DFT results

- O-vacancy defect near the interface of an amorphous Al2O3 film on amorphous In3GaZn2O8, 1.4 Å into the amorphous Al2O3 from interface 2, total charge 0, reaction: the O vacancy + H2 → 2 H on its cations: r²SCAN+rVV10 + transition-state theory with a kT/h prefactor (remark: one path at one site in one model; the reactants have a lower arrangement; not checked against measurements) log10 of the zero-point-corrected forward rate per second (at 125 °C) 5.4, log10 of the zero-point-corrected forward rate per second (at 400 °C) 8.7
- silicon dangling bond back-bonded to three carbon atoms near the interface of Al2O3 with the (0001) face of 4H-SiC, 0.8 Å into the 4H-SiC from interface 1, the Si face, (0001), of 4H-SiC against Al2O3, total charge 0, reaction: Si• + HF → Si-F + H: LC-ωPBE + transition-state theory with a kT/h prefactor (remark: one path at one site in one model; a route with other bond changes is lower; not checked against measurements) log10 of the zero-point-corrected forward rate per second (at 125 °C) 1.6, log10 of the zero-point-corrected forward rate per second (at 400 °C) 6.4, log10 of the zero-point-corrected reverse rate per second (at 125 °C) 1.7, log10 of the zero-point-corrected reverse rate per second (at 400 °C) 6.5
- •Si≡O_3 centre near the Si(001)/SiO2 interface (model 2), 2.6 Å into the amorphous SiO2 from interface 1, total charge 0, reaction: among the atoms of Si• + HCl, a step that breaks H-Cl and Si-H and forms Si-H and Si-Cl: r²SCAN + transition-state theory with a kT/h prefactor (remark: one path at one site in one model; a more direct path may be much lower; not checked against measurements) log10 of the zero-point-corrected forward rate per second (at 125 °C) -2.2, log10 of the zero-point-corrected forward rate per second (at 400 °C) 4.2, log10 of the zero-point-corrected reverse rate per second (at 125 °C) 2.5, log10 of the zero-point-corrected reverse rate per second (at 400 °C) 7.0
- an N dangling bond (backed by two Si) near the interface of nitrided SiO2 on Si0.75Ge0.25(110) strained to Si, 0.3 Å into the amorphous SiO2 from interface 2, total charge +1, reaction: N-H + H in a bond of the channel → bare N + H2: HISS + transition-state theory with a kT/h prefactor (remark: one path at one site in one model; a route with other bond changes is lower; not checked against measurements) log10 of the zero-point-corrected forward rate per second (at 125 °C) -20.1, log10 of the zero-point-corrected forward rate per second (at 400 °C) -6.4
- Si• with Ge, O and Si back bonds near the interface of HfO2/SiO2 on Si0.5Ge0.5(001) coherently strained to Si, 0.7 Å into the Si0.5Ge0.5 from interface 1, the upper (001) face of Si0.5Ge0.5 against SiO2, total charge 0, reaction: Si• + H2O → Si-OH + H: HISS + transition-state theory with a kT/h prefactor (remark: one path at one site in one model; the molecule starts bonded to another atom; the released atom ends up bonded, not free; not checked against measurements) log10 of the zero-point-corrected forward rate per second (at 125 °C) -15.7, log10 of the zero-point-corrected forward rate per second (at 400 °C) -3.8
- O-vacancy defect near the interface of an amorphous Al2O3 film on amorphous InGaZn4O7, 0.2 Å into the amorphous InGaZn4O7 from interface 2, total charge 0, reaction: the O vacancy + H2 → 2 H on its cations: r²SCAN + transition-state theory with a kT/h prefactor (remark: one path at one site in one model; not checked against measurements) log10 of the zero-point-corrected forward rate per second (at 125 °C) 3.0, log10 of the zero-point-corrected forward rate per second (at 400 °C) 7.3, log10 of the zero-point-corrected reverse rate per second (at 125 °C) 0.2, log10 of the zero-point-corrected reverse rate per second (at 400 °C) 5.6
- O-vacancy defect near the interface of an amorphous HfO2 film on amorphous In3GaZn2O8, 2.0 Å into the amorphous In3GaZn2O8 from interface 2, total charge +2, reaction: H in the O vacancy + H on a nearby anion → the vacancy + H2: HSE06 + transition-state theory with a kT/h prefactor (remark: one path at one site in one model; not checked against measurements) log10 of the zero-point-corrected forward rate per second (at 125 °C) -2.7, log10 of the zero-point-corrected forward rate per second (at 400 °C) 3.9, log10 of the zero-point-corrected reverse rate per second (at 125 °C) 11.0, log10 of the zero-point-corrected reverse rate per second (at 400 °C) 12.0
- an O vacancy near the interface of HfO2/SiO2 on Si(001), 0.3 Å into the Si from interface 1, the upper (001) face of Si against SiO2, total charge 0, reaction: Si-Si + H2 → Si-H + H-Si: RPBE + transition-state theory with a kT/h prefactor (remark: one path at one site in one model; not checked against measurements) log10 of the zero-point-corrected forward rate per second (at 125 °C) -16.9, log10 of the zero-point-corrected forward rate per second (at 400 °C) -4.5, log10 of the zero-point-corrected reverse rate per second (at 125 °C) -3.3, log10 of the zero-point-corrected reverse rate per second (at 400 °C) 3.6
- V_O near the a-Al2O3/bixbyite-In2O3(001) interface, 2.4 Å into the bixbyite In2O3 from interface 1, total charge 0, reaction: the O vacancy + H2 → 2 H on its cations: HISS + transition-state theory with a kT/h prefactor (remark: one path at one site in one model; not checked against measurements) log10 of the zero-point-corrected forward rate per second (at 125 °C) 10.0, log10 of the zero-point-corrected forward rate per second (at 400 °C) 11.4
- a regular Zn-O bond near the interface of amorphous HfO2 on amorphous InGaZn4O7, 1.9 Å into the amorphous InGaZn4O7 from interface 2, total charge 0, reaction: Zn-O + H2 → Zn-H + H-O: r²SCAN+rVV10 + transition-state theory with a kT/h prefactor (remark: one path at one site in one model; may include a change elsewhere in the stack; not checked against measurements) log10 of the zero-point-corrected forward rate per second (at 125 °C) 3.8, log10 of the zero-point-corrected forward rate per second (at 400 °C) 7.7
- Si dangling bond bonded to two Si atoms and one Ge atom near the SiO2/strained Si0.5Ge0.5(001) interface, Si0.5Ge0.5 at the in-plane lattice constant of Si, 0.8 Å into the Si0.5Ge0.5 from interface 2, total charge 0, reaction: Si• + HF → Si-F + H: RPBE + transition-state theory with a kT/h prefactor (remark: one path at one site in one model; the released atom ends up bonded, not free; not checked against measurements) log10 of the zero-point-corrected forward rate per second (at 125 °C) 1.5, log10 of the zero-point-corrected forward rate per second (at 400 °C) 6.4, log10 of the zero-point-corrected reverse rate per second (at 125 °C) -9.9, log10 of the zero-point-corrected reverse rate per second (at 400 °C) -0.4
- oxygen atom at a regular site near the amorphous SiO2/amorphous InGaZnO4 interface, 0.3 Å into the amorphous SiO2 from interface 1, total charge +1, reaction: O-H → H on another O, sought towards the channel's middle: HISS + transition-state theory with a kT/h prefactor (remark: one path at one site in one model; not checked against measurements) log10 of the zero-point-corrected forward rate per second (at 125 °C) 6.6, log10 of the zero-point-corrected forward rate per second (at 400 °C) 9.4, log10 of the zero-point-corrected reverse rate per second (at 125 °C) -0.9, log10 of the zero-point-corrected reverse rate per second (at 400 °C) 5.0
- dangling bond on a silicon atom with two Si and one O nearest neighbors, in the vicinity of the Al2O3/Si(001) interface, 0.6 Å into the Si from interface 1, the upper (001) face of Si against Al2O3, total charge 0, reaction: Si-H + H2O → Si-OH + H2: r²SCAN+rVV10 + transition-state theory with a kT/h prefactor (remark: one path at one site in one model; not checked against measurements) log10 of the zero-point-corrected forward rate per second (at 125 °C) -2.8, log10 of the zero-point-corrected forward rate per second (at 400 °C) 3.8, log10 of the zero-point-corrected reverse rate per second (at 125 °C) -4.0, log10 of the zero-point-corrected reverse rate per second (at 400 °C) 3.2
- Ge dangling bond back-bonded to three Ge atoms near the GeO2/Ge(001) interface, 1.5 Å into the Ge from interface 2, total charge +1, reaction: Ge-H → bare Ge + H in a nearby bond: HSE06 + transition-state theory with a kT/h prefactor (remark: one path at one site in one model; more than one step, with one saddle converged; a carrier stays in the bands, so the reacting atoms have another charge; not checked against measurements) log10 of the zero-point-corrected forward rate per second (at 125 °C) -8.6, log10 of the zero-point-corrected forward rate per second (at 400 °C) 0.4
- near-interface Si dangling-bond defect backed by one N and two C at nitrided SiO2 on 4H-SiC(11-20), 0.6 Å into the 4H-SiC from interface 2, total charge 0, reaction: Si• + NH3 → Si-NH2 + H: RPBE + transition-state theory with a kT/h prefactor (remark: one path at one site in one model; the bonds that change differ from those named; not checked against measurements) log10 of the zero-point-corrected forward rate per second (at 125 °C) -6.4, log10 of the zero-point-corrected forward rate per second (at 400 °C) 1.7, log10 of the zero-point-corrected reverse rate per second (at 125 °C) 7.6, log10 of the zero-point-corrected reverse rate per second (at 400 °C) 10.0
- unsaturated Si bond (backing atoms Ge, Ge, Si) in the vicinity of the boundary between HfO2/SiO2 and Si0.75Ge0.25(001) constrained to the Si in-plane lattice parameter, 0.6 Å into the Si0.75Ge0.25 from interface 4, the lower (001) face of Si0.75Ge0.25 against SiO2, total charge 0, reaction: Si-H → H in one of that atom's back bonds: r²SCAN + transition-state theory with a kT/h prefactor (remark: one path at one site in one model; the same calculation in HSE06 missed its lab check) log10 of the zero-point-corrected forward rate per second (at 125 °C) -5.1, log10 of the zero-point-corrected forward rate per second (at 400 °C) 2.5, log10 of the zero-point-corrected reverse rate per second (at 125 °C) 10.6, log10 of the zero-point-corrected reverse rate per second (at 400 °C) 11.7
- O-vacancy defect near the interface of an amorphous La2O3 film on amorphous SiO2, 3.1 Å into the amorphous La2O3 from interface 1, total charge +1, reaction: H in the O vacancy → the vacancy + H on a nearby anion: HSE06 + transition-state theory with a kT/h prefactor (remark: one path at one site in one model; a lower spin state wasn't relaxed; not checked against measurements) log10 of the zero-point-corrected forward rate per second (at 125 °C) -22.0, log10 of the zero-point-corrected forward rate per second (at 400 °C) -7.5
- O-vacancy defect near the interface of an amorphous Al2O3 film on amorphous InGaZnO4, 1.4 Å into the amorphous Al2O3 from interface 2, total charge +1, reaction: H in the O vacancy → the vacancy + H on a nearby anion: HSE06 + transition-state theory with a kT/h prefactor (remark: one path at one site in one model; may include a change elsewhere in the stack; more than one step, with one saddle converged; not checked against measurements) log10 of the zero-point-corrected forward rate per second (at 125 °C) -15.1, log10 of the zero-point-corrected forward rate per second (at 400 °C) -3.4
- regular Al-O bond near the interface of Al2O3 on cation-terminated In0.5Ga0.5As(001), 1.3 Å into the amorphous Al2O3 from interface 1, the upper cation-terminated (001) face of In0.5Ga0.5As against Al2O3, total charge 0, reaction: among the atoms of Al-O + H2, a step that breaks Ga-O, O-Al, O-Al and H-H and forms Ga-H, In-O and O-H: r²SCAN + transition-state theory with a kT/h prefactor (remark: one path at one site in one model; a more direct path may be much lower; the start differs between HSE06 and r2SCAN; not checked against measurements) log10 of the zero-point-corrected forward rate per second (at 125 °C) -10.8, log10 of the zero-point-corrected forward rate per second (at 400 °C) -0.9
- regular Si-O bond near the interface of SiO2 on the polar faces of GaN, 1.3 Å into the amorphous SiO2 from interface 1, the Ga face, (0001), of GaN against SiO2, total charge 0, reaction: among the atoms of Si-O + H2, a step that breaks Ga-O and H-H and forms Ga-H and O-H: r²SCAN+rVV10 + transition-state theory with a kT/h prefactor (remark: one path at one site in one model; a more direct path may be much lower; not checked against measurements) log10 of the zero-point-corrected forward rate per second (at 125 °C) -21.2, log10 of the zero-point-corrected forward rate per second (at 400 °C) -7.1, log10 of the zero-point-corrected reverse rate per second (at 125 °C) -16.4, log10 of the zero-point-corrected reverse rate per second (at 400 °C) -4.2
- O-vacancy defect near the interface of an amorphous Al2O3 film on amorphous InGa3Zn2O8, 1.7 Å into the amorphous InGa3Zn2O8 from interface 2, total charge 0, reaction: the O vacancy + H2 → 2 H on its cations: r²SCAN+rVV10 + transition-state theory with a kT/h prefactor (remark: one path at one site in one model; more than one step, with one saddle converged; not checked against measurements) log10 of the zero-point-corrected forward rate per second (at 125 °C) 0.6, log10 of the zero-point-corrected forward rate per second (at 400 °C) 5.9, log10 of the zero-point-corrected reverse rate per second (at 125 °C) -1.0, log10 of the zero-point-corrected reverse rate per second (at 400 °C) 4.9
- O-vacancy defect near the interface of an amorphous HfO2 film on amorphous InGa3Zn2O8, 0.7 Å into the amorphous InGa3Zn2O8 from interface 1, total charge 0, reaction: the O vacancy + H2 → 2 H on its cations: HSE06 + transition-state theory with a kT/h prefactor (remark: one path at one site in one model; an end point may not be fully relaxed; may include a change elsewhere in the stack; not checked against measurements) log10 of the zero-point-corrected forward rate per second (at 125 °C) -4.3, log10 of the zero-point-corrected forward rate per second (at 400 °C) 3.0
- an O vacancy near the interface of amorphous HfO2 on amorphous SiO2, 5.5 Å into the amorphous HfO2 from interface 1, total charge +2, reaction: H in the O vacancy + H on a nearby anion → the vacancy + H2: HISS + transition-state theory with a kT/h prefactor (remark: one path at one site in one model; not checked against measurements) log10 of the zero-point-corrected forward rate per second (at 125 °C) -0.5, log10 of the zero-point-corrected forward rate per second (at 400 °C) 5.2
- As(Ga)3 dangling-bond defect near the GaAs(110)/HfO2 interface, 1.2 Å into the GaAs from interface 2, the lower (110) face of GaAs against HfO2, total charge 0, reaction: As• + H2 → As-H + H: LC-ωPBE + transition-state theory with a kT/h prefactor (remark: one path at one site in one model; the dangling bond's spin starts on another atom; the released atom ends up bonded, not free; not checked against measurements) log10 of the zero-point-corrected forward rate per second (at 125 °C) 0.3, log10 of the zero-point-corrected forward rate per second (at 400 °C) 5.7, log10 of the zero-point-corrected reverse rate per second (at 125 °C) -2.6, log10 of the zero-point-corrected reverse rate per second (at 400 °C) 3.9
- an O vacancy near the interface of amorphous HfO2 on amorphous InGaZnO4, 2.6 Å into the amorphous InGaZnO4 from interface 2, total charge 0, reaction: the O vacancy + H2 → 2 H on its cations: r²SCAN + transition-state theory with a kT/h prefactor (remark: one path at one site in one model; not checked against measurements) log10 of the zero-point-corrected forward rate per second (at 125 °C) 8.0, log10 of the zero-point-corrected forward rate per second (at 400 °C) 10.2, log10 of the zero-point-corrected reverse rate per second (at 125 °C) -0.1, log10 of the zero-point-corrected reverse rate per second (at 400 °C) 5.4
- dangling bond on a silicon atom with two Si and one O nearest neighbors, in the vicinity of the HfO2/Si(001) interface, 0.6 Å into the Si from interface 2, the lower (001) face of Si against HfO2, total charge 0, reaction: Si-H + H′2 → Si-H′ + HH′: r²SCAN + transition-state theory with a kT/h prefactor (remark: one path at one site in one model; the reactants have a lower arrangement; the same calculation in HSE06 missed its lab check) log10 of the zero-point-corrected forward rate per second (at 125 °C) -7.5, log10 of the zero-point-corrected forward rate per second (at 400 °C) 1.1
- O vacancy near the interface of an amorphous HfO2 layer on a MoS2 monolayer, 1.1 Å into the amorphous HfO2 from interface 1, total charge +1, reaction: H in the O vacancy → the vacancy + H on a nearby anion: HSE06+D3(BJ) + transition-state theory with a kT/h prefactor (remark: one path at one site in one model; may include a change elsewhere in the stack; not checked against measurements) log10 of the zero-point-corrected forward rate per second (at 125 °C) 1.6, log10 of the zero-point-corrected forward rate per second (at 400 °C) 6.5
- N vacancy near the interface of Si3N4 on the polar faces of Al0.25Ga0.75N, 3.9 Å into the Al0.25Ga0.75N from interface 1, the metal face, (0001), of Al0.25Ga0.75N against Si3N4, total charge +2, reaction: H in the N vacancy → the vacancy + H on a nearby anion: HSE06 + transition-state theory with a kT/h prefactor (remark: one path at one site in one model; not checked against measurements) log10 of the zero-point-corrected forward rate per second (at 125 °C) -15.5, log10 of the zero-point-corrected forward rate per second (at 400 °C) -3.7
- V_O near the a-Al2O3/β-Ga2O3(-201) interface, 1.1 Å into the β-Ga2O3 from interface 1, total charge +1, reaction: H in the O vacancy → the vacancy + H on a nearby anion: HSE06 + transition-state theory with a kT/h prefactor (remark: one path at one site in one model; not checked against measurements) log10 of the zero-point-corrected forward rate per second (at 125 °C) -5.6, log10 of the zero-point-corrected forward rate per second (at 400 °C) 2.2